compound  case  functional  remark  result
(0001) surface of β-Si₃N₄ terminated by F (6.0 nm⁻²) and NH (6.0 nm⁻²)  etch step (*N)2(*NH)SiF + HF(g) + NH3(g) → (*N)2SiF2···*NH2 + NH3(g) (HF adding across the Si-N back bond (to *NH), with NH3 as the proton's relay), 1.50 nm² surface cell  r2SCAN+rVV10  not checked against measurements  co-adsorption energy of the two reactant molecules (negative if bound) -1.29 eV; reaction energy ΔEr (free reactants → free products) 0.14 eV; energy change on forming the adsorbed products from the separated reactants -0.37 eV; E_des of the gaseous product 0.51 eV
wurtzite Al₀.₈₃Sc₀.₁₇N alloyed with Y at 2.08% of the cation sites  zero stress, single Al₃₉Sc₈YN₄₈ SQS, homogeneous polarization switching via the nonpolar h-BN-like phase  DFT-PBEsol  the same calculation in r2SCAN+rVV10 missed its lab check; real films switch at far lower fields  intrinsic coercive field from the maximum slope of the switching path, forward 17.0 MV/cm; intrinsic Ec from the steepest slope of the path (backward) 17.1 MV/cm